Calculated properties

At the HSE06-D3(BJ)//r2SCAN+rVV10 with a ωB97M-V cluster correction level, the reaction WF6 → WF5* + F* (dissociative adsorption) on bare α-quartz SiO2(0001), closed by siloxane bridges (1.44 nm² cell) (remark: r2SCAN+rVV10 missed its lab check on barriers; may be largely strain) shows a ΔE‡ relative to the adsorbed reactants of 2.64 eV, an energy of the transition state with respect to the infinitely separated reactants of 2.31 eV and an overall ΔE‡ (greatest rise from any state to any that follows it) of 2.64 eV.
At the HSE06-D3(BJ)//r2SCAN+rVV10 level, the reaction O-H* + B(OEt)3 → O-B(OEt)2* + EtOH (first ligand exchange) on hydroxylated α-Al₂O₃(0001) surface with 15.3 nm⁻² of bridging OH (1.37 nm² surface cell) (remark: r2SCAN+rVV10 missed its lab check on barriers) shows a ΔE‡ relative to the adsorbed reactants of 0.59 eV, an energy of the transition state with respect to the infinitely separated reactants of -0.46 eV, a reverse activation energy relative to the adsorbed products of 0.64 eV and an effective barrier with desorption included (largest climb from any state to a later one along the reaction path) of 0.81 eV.
At the HSE06-D3(BJ)//r2SCAN+rVV10 with a CCSD(T) cluster correction level, the etch step (*Ge)GeH2(OH) + HF(g) → *GeH + GeH2F(OH)(g) (HF breaking the last Ge-Ge back bond) on H/Ge(111) at a coverage of one H on every top-layer Ge atom (1.25 nm² supercell) (remark: r2SCAN+rVV10 missed its lab check on barriers) shows a reaction barrier measured from the adsorbed initial state of 2.33 eV, an E_TS (relative to separated reactants) of 1.88 eV and a reverse activation energy relative to the adsorbed products of 2.10 eV.
According to ωB97M-V//r2SCAN+rVV10, the etch step (*N)SiF3 + HF(g) + HF(g) → *NH + HF(g) + SiF4(g) (HF breaking the last Si-N back bond, with a second HF as the proton's relay; once the site has reacted with 2 HF; the site also has a dative bond) on β-Si3N4(0001) with 6.0 NH2 and 6.0 NH per nm² (1.50 nm² cell) (remark: r2SCAN+rVV10 missed its lab check on barriers; a higher saddle may lie on the way; a lower path may exist; other bonds change too; the reference surface relaxed to a lower form; the saddle covers only a later part of the step) has a reaction barrier with respect to the adsorbed reactant of 2.01 eV.
According to RPBE//r2SCAN+rVV10, the etch step Cl2(g) → Cl (on a further Si) + Cl (on a further Si), with the surface's Si-Si and Si-Si parted, and Si-H formed (the first reaction of Cl2 near the Ge-Si back bond of (*Si)GeCl3) on Si(111), with one H on each top Si atom (1.15 nm² cell) (remark: r2SCAN+rVV10 missed its lab check on barriers; another bond may react more easily) has a reaction barrier with respect to the adsorbed reactant of 0.70 eV, an E_TS relative to the separated reactants of 0.97 eV, a reverse reaction barrier of 1.08 eV and an E_a,overall (largest rise from any state to a later one) of 0.97 eV.
At the rev-vdW-DF2//r2SCAN+rVV10 level, the etch step (*Ge)GeCl3 + *Si-Cl → *Ge-*Si + GeCl4(g), where the two that stay were already bonded before the step (GeCl4 leaving, with a neighbour's Cl; once the site has reacted with 2 HCl) on chlorine-passivated Si₀.₅Ge₀.₅(100)-2×1 surface with a single Cl bonded to every dimer atom (on the Ge atom starting with three Ge–Cl bonds (2.15, 2.15, 2.16 Å) and one Ge–Ge bond (2.49 Å), rupture of the 2.49 Å bond, 1.22 nm² per cell) (remark: r2SCAN+rVV10 missed its lab check on barriers; includes the strain of a crowded layer; one random arrangement of the alloy) shows an E_act of 1.28 eV.